DFT results

formula, symmetry, method, remark, result
SrPt3Al2, P6/mmm, HSE06 hybrid DFT, doubtful: it includes the strain energy of another functional's geometry, ΔE_f -1.16 eV atom⁻¹
MoCu3, P4/mmm, r2SCAN meta-GGA, -, ΔE_f 0.13 eV atom⁻¹
Fr₂Se₃, No. 36, r2SCAN meta-GGA, -, theoretical energy band gap 1.06 eV
Rh₂In₃, No. 164, DFT (PBEsol), -, bulk modulus 132 GPa